Simulation summary

With rVV10, we obtain for TiPBr (P-6m2) (biaxially strained by -1.5% in the (0001) plane) (remark: without LO-TO splitting) a highest-frequency Γ mode without LO–TO splitting of 434 cm⁻¹.
Calculations on GaAl3B2N6 (P3m1) with LDA yield an average volume per atom of 9.0 Å3/atom.